| Compound | Space group | Case | Method | Remark | Result |
|---|---|---|---|---|---|
| perovskite CaTiO3 with 6 Sr for Ca and 6 Zr for Ti in 8 formula units | - | one quasi-random cell, stress-free, space group P1, pseudocubic axes a ≤ b ≤ c | PBEsol on r²SCAN+rVV10 geometries | not checked against measurements | mean Z*$_{aa}$(O) -2.85 e; average Born effective charge of O along the b axis -2.84 e; average Born effective charge of O along the c axis -2.78 e |
| amorphous In-Ga-Zn oxide (In:Ga:Zn = 4:2:3) | - | O atom (neighbours Ga at 1.84 Å (which has 4 O), Ga at 1.86 Å (4 O), In at 2.12 Å (6 O)), defect-free, quenched sample 5, 1 eV broadening, energy scale calibrated to ZnO's measured peak | r²SCAN with half a core hole | such values missed their lab check; a learned potential made the glass | oxygen K-edge photoabsorption onset (defined by σ reaching 0.25 Mb) 532.51 eV; E$_{centroid}$ (O K-edge XAS, 528–548 eV) 539.19 eV; O K-edge XANES peak energy (peak 1 of 2) 534.2 eV; O K-edge XAS peak position (peak 2 of 2) 538.2 eV |
| dissociation of adsorbed SiH$_{3}$CH$_{3}$ into SiH$_{2}$CH$_{3}$* and H* on Si-terminated MoSi$_{2}$(112) (tetragonal phase) bearing 2.4 (CH$_{3}$)$_{3}$CN per nm² | - | cell cross-section 1.65 nm^2 | RPBE//rev-vdW-DF2 | the clean surface's cell may differ in width; it binds differently on the clean surface | change in transition-state energy from the clean surface, with both energies relative to the gas 1.36 eV |
| HfZrO$_{4}$ | Pc | complex formed by a C dopant on an O site and a Sr dopant on a Hf site (C$_\text{O}$–Sr$_\text{Hf}$), polar orthorhombic phase, Hf and Zr in alternate (001) planes, charge +1, spin 1/2, on the O site with 2 Hf and 2 Zr at a mean 2.19 Å, about C1 symmetry, nucleus: O with 1 C at 1.38 Å, 2 Hf at 2.14 to 2.56 Å and 1 Zr at 2.31 Å, 1.38 Å from the atom with the most spin | DFT-HSE06 | this charge is never the stable one | principal component of A(¹⁷O) with the smallest absolute value 5.69 MHz; principal component of A(¹⁷O) with the second-largest magnitude 7.25 MHz; oxygen-17 hyperfine interaction tensor eigenvalue farthest from zero -39.6 MHz; core-polarization contribution to the ¹⁷O isotropic hyperfine coupling constant 11.0 MHz |